Computed values

At the r2SCAN+rVV10 level, MgCaBaSbP in Cmc21 shows a maximum phonon frequency of 332 cm-1, a highest zone-center longitudinal optical phonon frequency of 332 cm-1, a phonon band centre of 159 cm-1, a Debye characteristic temperature from the first moment of the phonon spectrum of 306 K, a max. phononic bandgap width of 0 cm-1 and a phonon zero-point energy EZP of 29.6 meV per atom. At the r2SCAN level, inverse perovskite InNd3N shows a maximum phonon frequency of 417 cm-1, a phonon band centre of 151 cm-1, a Debye characteristic temperature from the first moment of the phonon spectrum of 290 K, a max. phononic bandgap width of 111 cm-1, a phonon zero-point energy EZP of 28.1 meV per atom and a constant-volume specific heat capacity at 298 K of 0.209 J g⁻¹ K⁻¹. At the r2SCAN level, CaCu5-type Cu5Y shows a maximum phonon frequency of 292 cm-1, a phonon band centre of 156 cm-1, a Debye characteristic temperature from the first moment of the phonon spectrum of 299 K, a max. phononic bandgap width of 0 cm-1, a phonon zero-point energy EZP of 28.9 meV per atom and a constant-volume specific heat capacity at 298 K of 0.349 J g⁻¹ K⁻¹. At the r2SCAN+rVV10 level, InPd2F8 in C2/m (remark: has imaginary modes; may be too low, without LO-TO splitting) shows a maximum phonon frequency of 627 cm-1.